Simulation summary

antiparallel bilayer of CdI2-type ZnBr2 on GaSe in AbbA CbA stacking, stacking written from the bottom layer up, anion sites capitalized, lattice mismatch fully accommodated by strain / r2SCAN+rVV10 (remark: not checked against measurements) / energy relative to AbbA BaC stacking: 1.01 meV per unit cell / interlayer spacing between the facing atomic planes: 3.307 Å / electrostatic potential step (vacuum above minus below): 84.4 mV / interlayer breathing mode of rigid layers: 25.6 cm-1 / electron transfer from the lower layer to the upper: -2.13 ×10¹² cm⁻²
a bilayer of HfSSe (S-Hf-Se from the bottom) on GaSe midway between AbbA BaC and AbbA CbA stacking, sites lettered from the bottom, anions in capitals, strained to a common lattice / rev-vdW-DF2 (remark: not checked against measurements; sensitive to the choice of valence shells) / energy relative to AbbA BaC stacking: 6.80 meV per unit cell / interlayer spacing between the facing atomic planes: 3.226 Å